[hybrid DFT (HSE06)] PtSe2, sheet: calculated maximum gap around the Fermi energy = 1.998 eV, calculated gap between the highest occupied and lowest unoccupied levels = 1.998 eV
[DFT (r2SCAN)] triclinic Sn₂Si₃C₂Ge₃ (P1, no. 1), N at the C position (NC) (next to 1 Si), 1 of 6 replaced: electronic density of states near the Fermi level (within about 0.4 eV) = 0.122 states/eV per atom
[SCAN] B2 RuSi (remark: doubtful: it includes the strain energy of another functional's geometry): enthalpy of formation = -0.73 eV/atom [expt.: RuSi (phase not stated): formation enthalpy = -84.5 kJ/mol (298 K)]
[DFT (PBE)] Ti3V2Ge3 (P63/mcm), Fe substituting for V, 1 in 8: cell parameter a = 7.450 Å, c-axis lattice parameter = 5.053 Å, average bond length at the dopant site (8 nearest neighbors) = 2.585 Å, change in average atomic volume = -0.454 %
[DFT (PBEsol)] monoclinic LiTaO₃ (C2/m, no. 12): average distance between Ta and its 6 nearest neighbours = 1.989 Å
[DFT (PBEsol)] MnSiSb2 (P3m1), (11-20) surface, 8.1 Å film: average nearest-neighbor distance = 2.539 Å, film thickness (nucleus to nucleus) = 6.231 Å, minimum nearest-neighbour distance = 2.403 Å
[revPBE] trigonal Mg₃CdZn₂O₆ (P3m1, no. 156), N at the O position (NO) (site 4 of 6), 1 of 18 replaced (remark: doubtful): net spin magnetization integrated over the cell = 0.332 Bohr magnetons, largest on-site spin moment = 0.159 Bohr magnetons
[r2SCAN+D3(BJ)] W3VS8 (Pmm2): electronic density of states near the Fermi level (within about 0.4 eV) = 0.218 states/eV per atom
[DFT (PBEsol)] TiP-type ZrAs, Si at the As position (SiAs) (site 1 of 2), 1 of 16 replaced: ΔE_sub = 0.76 eV
[DFT (PBEsol)] Rb4GeS4 (P-43m), neutral Ge vacancy, 36-atom cell: calculated maximum gap around the Fermi energy = 2.311 eV, calculated gap between the highest occupied and lowest unoccupied levels = 0.000 eV
[DFT (PBE)] orthorhombic TiTaSi₄ (Amm2, no. 38): cell parameter a = 3.592 Å, lattice parameter b = 3.558 Å, c-axis lattice parameter = 13.78 Å, theoretical density = 6.434 g/cm^3, average nearest-neighbor distance = 2.520 Å, minimum nearest-neighbour distance = 2.420 Å
[DFT (PBEsol)] orthorhombic Pb₃ZrSn₂O₉ (Amm2, no. 38): enthalpy of formation = -1.86 eV/atom
[PBE+D3(BJ)] Ga2SeS (P3m1), sheet, 2 layers: cleavage energy E_cl = 0.32 J m-2
[DFT (PBEsol)] rhombohedral FePdSi₄(11-20) (R-3m, no. 166), thickness t = 7.5 Å: work function = 4.82 eV
[MACE-MPA-0 (machine-learned potential)] orthorhombic SrPd₃Pt₂ (Cmmm, no. 65): bulk modulus = 116 GPa
[DFT (PBEsol)] t-LaNbO₄(001), thickness t = 14.7 Å: ionization potential (IP) = 6.71 eV